Calculated properties

| Crystal | Space group | System | Theory | Remark | ΔE_f [eV] |
|---|---|---|---|---|---|
| CoTeI | - | neutral Te_I defect in a sheet, vs. pure elements, 36 atoms/cell | PET-OMat-S (machine-learned potential) | - | 0.75 |
| cubic Ta6PtSn | Pm-3 | neutral V_Pt defect, vs. pure elements, 32 atoms/cell | hybrid DFT (HSE06) | doubtful: it includes the strain energy of another functional's geometry | 5.79 |
| Cs4Cl3Br | Pm-3m | neutral Cl vacancy, 32-atom cell, from the pure elements | r²SCAN+rVV10 | - | 4.79 |
| trigonal Ta2Mo2Se5Te3 | P3m1 | neutral V_Se defect (site 2 of 5), vs. pure elements, 36 atoms/cell | mBEEF | doubtful: it includes the strain energy of another functional's geometry | 2.90 |
| orthorhombic FePtPd2Ni12 | Pmm2 | neutral V_Ni defect (site 5 of 8), vs. pure elements, 32 atoms/cell | DFT-PBEsol | - | 1.20 |
| cubic ScNi4Cu | F-43m | neutral Sc_Cu defect, vs. pure elements, 24 atoms/cell | DFT (r2SCAN) | doubtful | -1.62 |
| MgSb2F8 | - | neutral V_Sb defect in a sheet, vs. pure elements, 33 atoms/cell | r²SCAN+D3(BJ)-ATM | - | 6.03 |
| rhombohedral AgAl7 | R-3m | neutral H_i defect, 32-atom supercell, Ag-rich conditions | TPSS | doubtful: it includes the strain energy of another functional's geometry | 0.73 |
| triclinic LaCu2Zn10 | P-1 | neutral O_i defect, vs. pure elements, 26 atoms/cell | hybrid DFT (HSE06) | doubtful: it includes the strain energy of another functional's geometry | -1.95 |
| monoclinic Ge2OF4 | Cc | neutral V_F defect (site 4 of 4), vs. pure elements, 28 atoms/cell | hybrid DFT (HSE06) | doubtful: it includes the strain energy of another functional's geometry | 4.22 |
| hexagonal La3Pt2NiZn3 | P-62m | neutral Pt_Zn defect, vs. pure elements, 27 atoms/cell | hybrid DFT (HSE06) | doubtful: it includes the strain energy of another functional's geometry | -1.04 |
| monoclinic Ir3Ni7 | C2/m | neutral V_Ni defect (site 2 of 4), 30-atom supercell, Ir-rich conditions | hybrid DFT (HSE06) | doubtful: it includes the strain energy of another functional's geometry | 1.99 |
| ZrNi5Si | P4/mmm | neutral Ni-on-Si antisite, 28-atom cell, from the pure elements | DFT (LDA) | doubtful: it includes the strain energy of another functional's geometry | 2.53 |
| monoclinic Mo3VS6Se2 | Cm | neutral Va_Se defect (site 2 of 2), vs. pure elements, 24 atoms/cell | DFT (LDA) | doubtful: it includes the strain energy of another functional's geometry | 3.12 |
| orthorhombic CdHgSSe | Pmn21 | neutral V_S defect, vs. pure elements, 32 atoms/cell | PET-OMAD-S+D3(BJ) (machine-learned potential) | - | 1.90 |
| trigonal Hf4Cr2CN5 | P-3m1 | neutral V_C defect, vs. pure elements, 48 atoms/cell | DFT (r2SCAN) | - | 2.11 |
| tetragonal CaSn2Sb | P4/mmm | neutral Sb_Sn defect, vs. pure elements, 32 atoms/cell | DFT (r2SCAN) | - | -0.06 |
| tetragonal Ti2Pt9Ge | P4/mmm | neutral Ti_Pt defect (site 2 of 4), vs. pure elements, 24 atoms/cell | hybrid DFT (HSE06) | doubtful: it includes the strain energy of another functional's geometry | 0.26 |
| hexagonal cesium magnesium bromide (CsMgBr3) | P63/mmc | neutral V_Mg defect, vs. pure elements, 30 atoms/cell | hybrid DFT (HSE06) | doubtful: it includes the strain energy of another functional's geometry | 7.62 |
| HgZn3SeTe3 | Amm2 | neutral Te vacancy (next to 1 Hg and 3 Zn), 32-atom cell, from the pure elements | PET-MAD-S 1.6 (machine-learned potential) | - | 1.88 |
| rhombohedral Ca3Y3AgS8 | R-3m | neutral V_Y defect, vs. pure elements, 30 atoms/cell | MS1 | doubtful: it includes the strain energy of another functional's geometry | 5.53 |
| BaCu2Sb2 | P4/nmm | neutral Ba vacancy, 30-atom cell, from the pure elements | r²SCAN+SOC | doubtful: it includes the strain energy of another functional's geometry | 4.02 |
| hexagonal Ti2MoAlC2 | P63mc | neutral Al_Ti defect (3-fold site), vs. pure elements, 48 atoms/cell | DFT (r2SCAN) | - | 1.91 |
| SnGe9Si6 | R3m | neutral Ge vacancy (site 5 of 9), 48-atom cell, from the pure elements | DFT-PBEsol | doubtful | 2.31 |